Computed values

## Fr5HF4 in I4/m, (001) surface, 6.1 Å film
r2SCAN+D4 results
ionization energy: 3.31 eV

## ordered Cs1.5Rb0.5S in #115, selenium on the sulfur site, site fraction 1/16
HSE results
substitution energy E_sub: -0.19 eV

## Mn4CoTe6 in #148
HSE results
remark: doubtful
mean atomic volume: 25.3 Å3/atom

## TaVO5 in #62, indium on the vanadium site, site fraction 1/4
mBEEF results
net magnetic moment of the simulation cell (spin only): 2 Bohr magnetons
maximum site-projected spin moment: 0.613 Bohr magnetons

## Ca3PtAl3Sn2, (10-10) film, thickness: approx. 12 Å, indexing: ordered cell, substitution: Sr for outermost Ca
GGA-PBEsol results
density of states within about 0.2 eV of the Fermi energy: 0.491 states/eV per atom

## Zr2Co in #140, titanium on the zirconium site, site fraction 1/16
GGA-PBEsol results
density of states within about 0.4 eV of the Fermi energy: 1.191 states/eV per atom

## CaCu2Sb2O4Se2 in C2/m, Bi substituting for Sb, 1 in 8
r2SCAN+D3(BJ) results
lattice parameter a: 5.292 Å
b lattice parameter: 5.292 Å
c lattice constant: 13.01 Å
average distance from the dopant site to its 4 nearest neighbors: 2.204 Å
ΔV/V (per-atom volumes): 0.564 %

## Rb2MnHgCl6(10-10) in #148, 8.4 Å thick film
r2SCAN+rVV10 results
remark: not the ground state
ionization energy: 5.59 eV